DFT results

TmNi4In (F-43m) by r2SCAN meta-GGA -> density 10.34 g/cm³, energy above competing phases -42 meV/atom, states at Fermi level 0.75 per eV per atom
Cs2TlBiSb2 (Cmcm) by r²SCAN+rVV10 -> net moment 0.00 μB per atom
AgNbSe2 (P6_3mc) by r²SCAN+rVV10 -> mass that the first step gives off as Se 8.8 %
Ac4Te5S (P2_1/m) by HSE06 hybrid DFT -> calculated band gap 1.12 eV